First-principles data

At the GGA-PBE level, cubic CMg3Te (Pm-3m) (biaxially strained by +1.6% in the (001) plane) shows an elastic strain energy of 3.330 meV/atom and a ⟨σ∥⟩ (tension positive) of 2.025 GPa. According to revPBE+D3(BJ), rhombohedral InNaSe2 (R-3m) (under uniaxial strain of +2.4% in the [1-100] direction, other dimensions fixed) has an elastic strain energy of 3.885 meV/atom and a tension-positive uniaxial stress of 2.119 GPa. According to PET-MAD-S 1.6 (machine-learned potential), rhombohedral C2ScV (R-3m) (under biaxial strain of +1.5% in the (0001) plane, other dimensions fixed) has an elastic strain energy of 7.807 meV/atom and a ⟨σ∥⟩ (tension positive) of 7.729 GPa. According to GGA-PBE, monoclinic B4CoFe3 (Pm) (under biaxial strain of -2.25% in the (001) plane, other dimensions fixed) (remark: doubtful) has an elastic strain energy of 18.21 meV/atom. At the PET-MAD-S 1.6 (machine-learned potential) level, L12 Cu3Pd (Pm-3m) (biaxially strained by -1.5% in the (001) plane) shows an elastic strain energy of 2.807 meV/atom and a ⟨σ∥⟩ (tension positive) of -2.624 GPa. At the PET-OMAD-S (machine-learned potential) level, PbBe2Ge2 (P4/nmm) (+1.5% uniaxial strain along [100]) shows an elastic strain energy of 0.721 meV/atom and a tension-positive uniaxial stress of 0.893 GPa. At the r²SCAN level, orthorhombic Hf3O8Zr (Amm2) (under biaxial strain of +1.6% in the (100) plane, other dimensions fixed) (remark: doubtful) shows an elastic strain energy of 6.471 meV/atom. According to rigid-ion Morse (force field), monoclinic O2Sn (C2) (biaxially strained by +1% in the (001) plane) has an elastic strain energy of 0.877 meV/atom and a ⟨σ∥⟩ (tension positive) of 0.432 GPa. According to PET-MAD-S 1.6 (machine-learned potential), monoclinic N3NbTi2 (C2/m) (shear strain of +1.2% between the [010] and [100] directions) has an elastic strain energy of 0.559 meV/atom and a shear stress σs of 1.543 GPa. At the PET-OMAD-S (machine-learned potential) level, Ti8Si7Ge (P2/m) (+2.4% uniaxial strain along [100]) (remark: doubtful) shows an elastic strain energy of 1.321 meV/atom and a tension-positive uniaxial stress of 1.126 GPa. At the PET-MAD-S 1.6 (machine-learned potential) level, Ti2WMoC4 (C2/m) (+3% biaxial strain in the (001) plane) shows an elastic strain energy of 28.42 meV/atom and a ⟨σ∥⟩ (tension positive) of 14.43 GPa. At the GGA-PBEsol level, orthorhombic AgCl5Na4 (Immm) (biaxially strained by -3% in the (001) plane) shows an elastic strain energy of 7.161 meV/atom and a ⟨σ∥⟩ (tension positive) of -1.673 GPa. According to GGA-PBEsol, In2TlGaTe4 (I222) (-1.2% biaxial strain in the (100) plane) has an elastic strain energy of 1.716 meV/atom and a ⟨σ∥⟩ (tension positive) of -0.657 GPa. According to PET-MAD-S 1.6 (machine-learned potential), Ge3Si (P63mc) (+1.5% shear strain between [0001] and [1-100]) has an elastic strain energy of 0.485 meV/atom and a shear stress σs of 0.509 GPa. According to DFT-LDA, cubic double perovskite MoO6Sr2Zn (+2% uniaxial deformation along [001]) has an elastic strain energy of 2.357 meV/atom and a tension-positive uniaxial stress of 3.220 GPa. At the PET-OMat-S (machine-learned potential) level, orthorhombic CRe2SiY (Cmcm) (+0.75% uniaxial deformation along [100]) shows an elastic strain energy of 0.452 meV/atom and a tension-positive uniaxial stress of 1.335 GPa.